Computed values

B20 NiSi (space group P213), neutral Ni-on-Si antisite, 32-atom cell by DFT-PBEsol => density of states within about 0.4 eV of the Fermi energy 0.338 states/eV per atom
In2AlPAs2 (space group Imm2) by SCAN => calculated band-gap energy 0.89 eV
Nb3CN2 (space group Amm2) by DFT (r2SCAN) => cell parameter a 2.864 Å, b-axis length 2.988 Å, cell length c 15.51 Å
molybdenum mononitride (space group P63/mmc), point defect Vac_Mo⁰ (site 2 of 2), supercell of 32 atoms by DFT (r2SCAN) => density of states within about 0.4 eV of the Fermi energy 0.374 states/eV per atom
copper tin oxide (CuSnO2) (space group P4mm), atomically thin sheet, layer number N = 1 by PBE+D3 (remark: doubtful: it includes the strain energy of another functional's geometry) => ΔH_f -0.74 eV atom⁻¹
rock-salt HfN (space group Fm-3m), (001) surface, 13.5 Å film by MACE-MPA-0 (machine-learned potential) => E_surf 1.38 J/m^2
SiGe2N4 (space group P21/m), point defect Sb_Si, 1-in-4 replacement by HSE03 (remark: doubtful) => cell spin magnetic moment 0.000 Bohr magnetons, maximum atom-resolved spin moment 0.000 Bohr magnetons
SnSiGe2O8 (space group Imm2) by MACE-MPA-0+D3(BJ) (machine-learned potential) => cell volume per atom 9.8 Å^3/atom
Si3CGe2 (space group P3m1), point defect Vac_Ge⁰ (site 2 of 2), vs. pure elements, 24 atoms/cell by DFT (LDA) => defect formation energy 1.71 eV
SnSi2 (space group Imma), (110) surface, 9.7 Å film, hydrogen-capped by PET-OMAD-S (machine-learned potential) => E_surf with the bulk solid and H2 molecules as reference states 0.180 J/m^2
In6Al5GaP10As2 (space group P1) by WC => hole effective mass m_h* harmonically averaged over directions 0.202 mₑ
Al2TeSe, atomically thin sheet by HSEsol (remark: doubtful) => E_vac − E_CBM 3.56 eV
GeSb2Se4 (space group R3m) by DFT (LDA) (remark: doubtful: the gap is so narrow that the bands may be inverted) => hole effective mass m_h* harmonically averaged over directions 0.167 mₑ
germanium(IV) oxide, (001)-oriented slab, thickness ≈ 7 Å by DFT-PBEsol => E_vac − E_CBM 6.65 eV
B20 cobalt monosilicide (space group P213), (001)-oriented surface, d_slab = 11.0 Å by DFT (LDA) (remark: doubtful: it includes the strain energy of another functional's geometry) => E_surf 2.38 J/m^2
cobalt nickel boride (CoNiB) (space group Fmmm) by vdW-DF-cx => total magnetic moment per atom 0.20 μB per atom
ZrTiPt2Si2 (space group Pmn21) by DFT (r2SCAN) => cell volume per atom 15.6 Å^3/atom
Ta-Nb compound TaNb, (010)-oriented slab, thickness ≈ 14 Å, indexed as {110} in the underlying cubic cell, Hf substituted for the outermost Nb by PW91 => work function φ 4.58 eV
lithium niobium osmium oxide (Li2NbOsO6) (space group R-3), point defect Bi_Nb, 1-in-4 replacement by DFT-PBEsol => density of states within about 0.4 eV of the Fermi energy 0.457 states/eV per atom, degree of spin polarisation around E_F 6.51 %
strontium nitride fluoride (space group R-3m), (11-20)-oriented surface, d_slab = 7.6 Å by AM05 (remark: doubtful: the pseudopotential, basis or grid may have caused an error) => ionisation energy 1.20 eV
Rb4FeSbCl12 (space group P4/mmm) by DFT-PBE => density of states within about 0.4 eV of the Fermi energy 0.202 states/eV per atom, degree of spin polarisation around E_F 34.88 %, maximum atom-resolved spin moment 3.879 Bohr magnetons
bismuth selenide chloride (space group Pnma), (001)-oriented surface, d_slab = 7.5 Å by HSE06@PBE => calculated direct band gap 2.602 eV
FeTaSe4 (space group Cm) by optB88-vdW (remark: doubtful: it includes the strain energy of another functional's geometry) => ΔH_f -0.48 eV atom⁻¹
W3MoSe8 (space group Pm) by PBE+D3(BJ) => cell volume per atom 20.4 Å^3/atom
scandium indium gallium nitride (Sc2In2GaN5) (space group R3m), point defect N_i⁰, supercell of 30 atoms by DFT-PBEsol => maximum host-atom displacement Δr_max 0.607 Å
magnesium tantalum niobium oxide (MgTaNbO6) (space group P42nm), (100)-oriented surface, d_slab = 7.2 Å by DFT-PBE => E_vac − E_CBM 5.14 eV
4H-stannic sulfide, atomically thin sheet, 3-layer stack by PBE+D3(BJ) => cleavage energy 0.33 J/m^2
SnPbGe2Se4 (space group Pm), neutral Pb vacancy, 32-atom cell by rVV10 => calculated gap between the highest occupied and lowest unoccupied levels 0.000 eV
Ti-Cu-Al compound TiCuAl (space group P3m1), point defect Cu_Ti⁰, supercell of 27 atoms by DFT-PBEsol (remark: doubtful: the moment doesn't fit the electron count, so bands are partly filled on this k-mesh) => cell spin magnetic moment 0.739 Bohr magnetons, maximum atom-resolved spin moment 0.076 Bohr magnetons
Ag, (0001) film, about 14 Å thick, with Fe for the outermost Ag by PW91 => work function φ 4.36 eV
spinel dicobalt silicate, point defect Vac_Si⁰, supercell of 28 atoms by DFT-PBE => mean outward displacement of first-shell atoms from the defect site 0.445 Å, maximum host-atom displacement Δr_max 0.447 Å
ZrSiC2 (space group P63mc), neutral C vacancy (3-fold site), 32-atom cell by DFT-PBEsol (remark: doubtful: the moment doesn't fit the electron count, so bands are partly filled on this k-mesh) => cell spin magnetic moment 0.861 Bohr magnetons, maximum atom-resolved spin moment 0.043 Bohr magnetons